When the reaction Hf(NMe2)4 → Hf(NMe2)3* + NMe2* (Hf(NMe2)4 = tetrakis(dimethylamido)hafnium) at a full inhibitor layer of (dimethylamino)trimethylsilane (bound by SiMe3(NMe2) + H* → SiC3H9* + C2H7N; 2.7 per nm²) on native oxide of molybdenum, modeled as amorphous MoO3 with 4.1 OH per nm² (simulation cell cross-section 1.46 nm²) is calculated with optB88-vdW//r2SCAN+rVV10 (remark: not checked against measurements; a surface atom is drawn up, over an unknown barrier; from a constrained structure, not a true saddle; one patch of a glass that a learned potential made), the ΔE‡ relative to the separated reactants is -0.28 eV, the activation energy from the adsorbed state is 0.80 eV and the change in transition-state energy due to the inhibitor (inhibited − uninhibited, most favorable site on each) is 1.10 eV.
We ran ωB97M-V//r2SCAN+rVV10 on the reaction Hf(NMe2)4 → HfC8H24N4(H)* (in which the surface's O-H bond parts, with what it took from the surface in brackets; Hf(NMe2)4 = tetrakis(dimethylamido)hafnium) at a full inhibitor layer of 1,2,4-triazole (bound by triazole + OH* → C2H2N3* + H2O; 4.2 per nm²) on amorphous HfO2 with 6.7 OH per nm² (1.19 nm² cell) (remark: not checked against measurements; one patch of a glass that a learned potential made) and found that its ΔE‡ relative to the separated reactants is -0.89 eV, its activation energy from the adsorbed state is 0.57 eV, its change in transition-state energy due to the inhibitor (inhibited − uninhibited, most favorable site on each) is 1.75 eV and its reaction energy to the adsorbed products, relative to the separated reactants is -2.28 eV.
When the reaction N-H* + Ru(EtCp)2 → N-Ru(EtCp)* + EtCpH (Ru(EtCp)2 = bis(ethylcyclopentadienyl)ruthenium) at a full inhibitor layer of butanoic acid (bound by nPrCOOH + NH2* → C4H7O2* + NH3; 4.3 per nm²), less one molecule per cell, on a-Si3N4 slab terminated by NH2 (4.3 nm⁻²) and NH (4.3 nm⁻²) (simulation cell cross-section 1.16 nm²) is calculated with rev-vdW-DF2//r2SCAN+rVV10 (remark: not checked against measurements; an unconfirmed saddle; its edge-sharing tetrahedra may be unusually reactive; one patch of a glass that a learned potential made; the slab has a lower form), the ΔE‡ relative to the separated reactants is 3.36 eV, the activation energy from the adsorbed state is 4.04 eV and the change in transition-state energy due to the inhibitor (inhibited − uninhibited, most favorable site on each) is 1.74 eV.
When the reaction [C5H4N]* + HfCl4 → Cl* + [C5H4N]HfCl3* at a full inhibitor layer of pyridine (bound by pyridine → C5H4N* + ½ H2; 4.6 per nm²) on bare Mo(110) (1.54 nm² cell) is calculated with optB88-vdW//r2SCAN+rVV10 (remark: not checked against measurements), the ΔE‡ relative to the separated reactants is 0.61 eV, the activation energy from the adsorbed state is 1.09 eV and the reaction energy to the adsorbed products, relative to the separated reactants is -0.13 eV.
We ran RPBE//r2SCAN+rVV10 on the reaction MoOF4 → MoF4* + O* (with further changes of bonds) on clean (001) surface of C54-type TiSi2 (simulation cell cross-section 1.57 nm²) (remark: r2SCAN+rVV10 missed its lab check on barriers; a higher saddle may lie on the way; a lower path may exist; its electronic state is in doubt; other bonds change too; the slab has a lower form) and found that its ΔE‡ relative to the separated reactants is -2.53 eV and its largest on-path barrier, referenced to a local minimum along the path is 0.12 eV.
We ran ωB97M-V//r2SCAN+rVV10 on the reaction [C4H12NSi]* + Hf(NMe2)4 → NMe2* + [C4H12NSi]Hf(NMe2)3* (Hf(NMe2)4 = tetrakis(dimethylamido)hafnium) at a full inhibitor layer of (dimethylamino)trimethylsilane (bound by SiMe3(NMe2) → SiC4H12N* + CH3*; 0.9 per nm²) on clean, unfunctionalized surface of amorphous Al2O3 (simulation cell cross-section 1.11 nm²) (remark: not checked against measurements; a higher saddle may lie on the way; an unconfirmed saddle; one patch of a glass that a learned potential made) and found that its ΔE‡ relative to the separated reactants is -0.15 eV and its activation energy from the adsorbed state is 1.10 eV.
We ran rev-vdW-DF2//r2SCAN+rVV10 on the reaction HfCp(NMe2)3 → Hf(C5H5)(NMe2)2* + NMe2* (HfCp(NMe2)3 = (cyclopentadienyl)tris(dimethylamido)hafnium) at a full inhibitor layer of iodoethane (bound by EtI → C2H4* + I* + ½ H2; 2.7 per nm²) on bare W(110) (1.48 nm² cell) (remark: not checked against measurements; the inhibitors move aside, over an unknown barrier) and found that its ΔE‡ relative to the separated reactants is 1.60 eV, its activation energy from the adsorbed state is 2.25 eV, its change in transition-state energy due to the inhibitor (inhibited − uninhibited, most favorable site on each) is 3.98 eV and its reaction energy to the adsorbed products, relative to the separated reactants is -0.09 eV.
We ran optB88-vdW//r2SCAN+rVV10 on the reaction Ru(EtCp)2 → C14H17Ru* + H* (by C-H scission; Ru(EtCp)2 = bis(ethylcyclopentadienyl)ruthenium) at a full inhibitor layer of butylphosphonic acid (bound by BuPO3H2 → PC4H10O3* + ½ H2; 5.4 per nm²) on bare (111) face of copper (simulation cell cross-section 1.48 nm²) (remark: not checked against measurements; a surface atom is drawn up, over an unknown barrier; from a constrained structure, not a true saddle) and found that its ΔE‡ relative to the separated reactants is 2.56 eV, its activation energy from the adsorbed state is 3.37 eV and its change in transition-state energy due to the inhibitor (inhibited − uninhibited, most favorable site on each) is 2.39 eV.
When the reaction O-H* + Ru(tmm)(CO)3 → O-Ru(CO)3(tmm·H)* (Ru(tmm)(CO)3 = tricarbonyl(trimethylenemethane)ruthenium) at a full inhibitor layer of (dimethylamino)trimethylsilane (bound by SiMe3(NMe2) + H* → SiC3H9* + C2H7N; 3.9 per nm²), less one molecule per cell, on amorphous Ta2O5 surface with an OH density of 4.7 nm⁻² (simulation cell cross-section 1.27 nm²) is calculated with rev-vdW-DF2//r2SCAN+rVV10 (remark: not checked against measurements; one patch of a glass that a learned potential made; the slab has a lower form), the ΔE‡ relative to the separated reactants is 1.52 eV, the activation energy from the adsorbed state is 1.99 eV, the change in transition-state energy due to the inhibitor (inhibited − uninhibited, most favorable site on each) is 1.19 eV and the reaction energy to the adsorbed products, relative to the separated reactants is 0.72 eV.
When the reaction Ru(dmpd)2 → C14H21Ru* + H* (by C-H scission; Ru(dmpd)2 = bis(2,4-dimethylpentadienyl)ruthenium) at a full inhibitor layer of aniline (bound by aniline → C6H6N* + ½ H2; 1.9 per nm²), less one molecule per cell, on bare (0001) face of ruthenium (simulation cell cross-section 1.57 nm²) is calculated with r2SCAN+rVV10 (remark: not checked against measurements), the ΔE‡ relative to the separated reactants is -2.64 eV, the activation energy from the adsorbed state is 0.04 eV, the change in transition-state energy due to the inhibitor (inhibited − uninhibited, most favorable site on each) is 1.01 eV and the reaction energy to the adsorbed products, relative to the separated reactants is -3.31 eV.
We ran r2SCAN+rVV10 on the reaction Na-O + H2O → Na-OH + H-O of one molecule with one Na-O bond in amorphous Na2Si2O5 (at one 2.48 Å bond picked for a low transition state, with the attacked Na bonded to 4 O, and the leaving O to 1 Si and 3 Na at angles of 96°, 120° and 121° to the bond) (remark: barely checked against measurements; a learned potential made the glass; other bonds change too; probably about 0.2 eV too low, to judge by coupled cluster on molecules; the search is unsure in glasses with a metal; leaves out any barrier to the bond's final parting; includes a lasting rearrangement of the glass) and found that its saddle-point energy (isolated molecule + pristine glass taken as zero) is -0.72 eV.
When the reaction Si-N + H2S → Si-SH + H-N of one molecule with one Si-N bond in hydrogenated amorphous silicon nitride (SiN:H) with 20% H (modelled as Si44N62H26) (lowest found in a search over such bonds) is calculated with PBE0-D3(BJ) on r2SCAN+rVV10 geometries (remark: barely checked against measurements; the glass is a bond-switching model; probably about 0.2 eV too low, to judge by coupled cluster on molecules; includes a lasting rearrangement of the glass), the saddle-point energy (isolated molecule + pristine glass taken as zero) is 0.01 eV.
We ran optB88-vdW//r2SCAN+rVV10 on the reaction O-H* + MoO2Cl2 → O-MoO2Cl* + HCl at a full inhibitor layer of trimethoxy(phenyl)silane (bound by SiPh(OMe)3 + H* → SiC8H11O2* + CH4O; 2.1 per nm²), less one molecule per cell, on amorphous SiO2 surface with an OH density of 4.1 nm⁻² (simulation cell cross-section 1.45 nm²) (remark: not checked against measurements; one patch of a glass that a learned potential made; the reference layer relaxed to a lower form; the slab has a lower form) and found that its ΔE‡ relative to the separated reactants is -0.20 eV, its activation energy from the adsorbed state is 0.87 eV, its reaction energy to the adsorbed products, relative to the separated reactants is -0.49 eV and its overall energy change of reaction from isolated reactants to isolated products is -0.07 eV.
We ran HSE06-D3(BJ)//r2SCAN+rVV10 with a CCSD(T) cluster correction on the reaction SiH3(g) + H* → SiH4(g) (abstraction by a radical) at a surface Si atom at a step's edge on hydrogen-passivated silicon (001) 2×1 surface having SB steps without rebonded edge atoms (periodic surface cell, 4.73 nm²) (remark: r2SCAN+rVV10 missed its lab check on barriers; a barrierless path may exist) and found that its ΔETS with reactants at infinite separation as reference is -0.11 eV and its Eb,rev referenced to the adsorbed products is 0.73 eV.
When the reaction Al-O + NH3 → Al-NH2 + H-O of one molecule with one Al-O bond in vitreous HfAl2O5 (for one representative 1.85 Å Al–O bond, attacked Al coordinated by 5 O, leaving O by 3 Al, at 100° and 131° to the breaking bond) is calculated with rev-vdW-DF2 on r2SCAN+rVV10 geometries (remark: barely checked against measurements; a learned potential made the glass; other bonds change too; probably about 0.2 eV too low, to judge by coupled cluster on molecules; the search is unsure in glasses with a metal), the saddle-point energy (isolated molecule + pristine glass taken as zero) is 2.81 eV.
We ran PBE0-D3(BJ) on r2SCAN+rVV10 geometries on the reaction Si-O + H2 → Si-H + H-O of one molecule with one Si-O bond in amorphous silicon oxycarbide with 9% C and no H (modelled as Si42C10O64) (at one 1.61 Å bond picked as typical, with the attacked Si bonded to 4 O, and the leaving O to 2 Si at an angle of 129° to the bond) (remark: barely checked against measurements; the glass is a bond-switching model; probably about 0.2 eV too low, to judge by coupled cluster on molecules; the attacked bond doesn't fully break) and found that its saddle-point energy (isolated molecule + pristine glass taken as zero) is 2.56 eV and its Ea (from the molecule's lowest state next to the bond) is 2.29 eV.
We ran rev-vdW-DF2 on r2SCAN+rVV10 geometries on the reaction Hf-O + H2O → Hf-OH + H-O of one molecule with one Hf-O bond in vitreous HfSiO4 (averaged over 3 representative bonds) (remark: barely checked against measurements; a learned potential made the glass; probably about 0.2 eV too low, to judge by coupled cluster on molecules; the search is unsure in glasses with a metal; many such bonds gave no path; at some sites the attacked bond doesn't fully break) and found that its saddle-point energy (isolated molecule + pristine glass taken as zero) is 0.44 eV.
We ran r2SCAN on r2SCAN+rVV10 geometries on the reaction Si-OH + HF → Si-F + H2O of one molecule with one Si-OH bond in amorphous SiO2 with one OH group per six Si atoms (Si36O75H6 model) (at one typical 1.61 Å bond of the attacked SiO4 unit, leaving O attached to 1 H and 1 Si, its other bond at 119° to this one) (remark: barely checked against measurements; the glass is a bond-switching model; probably about 0.2 eV too low, to judge by coupled cluster on molecules; a higher saddle may lie on the way) and found that its saddle-point energy (isolated molecule + pristine glass taken as zero) is 0.77 eV and its Ea (from the molecule's lowest state next to the bond) is 1.08 eV.
When the reaction Si-C + H2 → Si-H + H-C of one molecule with one Si-C bond in a-SiC:H (42 at.% H, Si40C44H60) (at one 2.1 Å bond picked for a low product, with the attacked Si bonded to 4 C, and the leaving C to 4 Si at angles of 98°, 109° and 128° to the bond) is calculated with r2SCAN on r2SCAN+rVV10 geometries (remark: barely checked against measurements; the glass is a bond-switching model; other bonds change too; probably about 0.2 eV too low, to judge by coupled cluster on molecules), the saddle-point energy (isolated molecule + pristine glass taken as zero) is 2.09 eV and the Ea (from the molecule's lowest state next to the bond) is 1.07 eV.
We ran r2SCAN+rVV10 on the reaction Si-N + HF → Si-F + H-N of one molecule with one Si-N bond in vitreous Si2N2O (one typical 1.75 Å Si–N bond, bonded neighbours: 1 O and 3 N for the target Si, 3 Si for the outgoing N, whose back-bonds lie at 87° and 134° to the bond) (remark: barely checked against measurements; a learned potential made the glass; other bonds change too; probably about 0.2 eV too low, to judge by coupled cluster on molecules; the highest of 3 saddles) and found that its saddle-point energy (isolated molecule + pristine glass taken as zero) is 1.45 eV and its Ea (from the molecule's lowest state next to the bond) is 2.06 eV.
When the reaction SiH2(g) + H* → SiH3* (insertion in a surface bond) at a surface C atom on H-covered 4H-SiC(000-1) (0.98 nm² cell) is calculated with RPBE//r2SCAN+rVV10 (remark: not checked against measurements; a structure isn't fully relaxed), the ΔETS with reactants at infinite separation as reference is 0.58 eV.
When the reaction Si-O + H2O → Si-OH + H-O of one molecule with one Si-O bond in vitreous Zn2SiO4 (minimum encountered when sampling such bonds) is calculated with r2SCAN+rVV10 (remark: barely checked against measurements; a learned potential made the glass; probably about 0.2 eV too low, to judge by coupled cluster on molecules; the search is unsure in glasses with a metal; the molecule may have easier ways to react), the saddle-point energy (isolated molecule + pristine glass taken as zero) is -0.32 eV.
When the reaction Si-Si + HF → Si-F + H-Si of one molecule with one Si-Si bond in Si52N56H16 model of Si-rich a-SiN:H with 13% hydrogen content (one site selected for a low-lying transition state, d(Si–Si) = 2.6 Å, attacked Si with 2 N and 2 Si neighbors, leaving Si with 1 N and 3 Si, ∠ at the latter = 109°, 112° and 126° from this bond) is calculated with PBE0-D3(BJ) on r2SCAN+rVV10 geometries (remark: barely checked against measurements; the glass is a bond-switching model; probably about 0.2 eV too low, to judge by coupled cluster on molecules), the saddle-point energy (isolated molecule + pristine glass taken as zero) is 0.35 eV and the Ea (from the molecule's lowest state next to the bond) is 1.01 eV.